DFT results

We ran r²SCAN+rVV10 on hexagonal MoReS4 (P-6m2) (pressurized to 1 GPa) and found that its N(E) within ~0.2 eV of E_F is 0.389 states/eV per atom, its spin polarisation of the electronic states near the Fermi level is 58.62 % and its maximum site-projected spin moment is 0.543 Bohr magnetons. When Ti (Im-3m) is calculated with GGA-PBE, the N(E) within ~0.2 eV of E_F is 2.302 states/eV per atom and the average Fermi velocity is 2.944 10⁵ m/s. We ran MS2 on tetragonal Ti4TaC5 (I4/mmm) and found that its N(E) within ~0.2 eV of E_F is 0.196 states/eV per atom. We ran GGA-PBE on trigonal Pd2In3 (P-3m1) (using the Ni2In3 cell parameters) and found that its N(E) within ~0.2 eV of E_F is 0.264 states/eV per atom, its unscreened plasma energy averaged over polarisation directions is 6.020 eV, its Drude ħω_p (ab-plane component) is 6.428 eV, its ħω_p,c is 5.108 eV, its ρ × λ (directional average) is 13.85 10⁻¹⁶ Ω m² and its resistivity–mean free path product in the basal plane is 12.41 10⁻¹⁶ Ω m².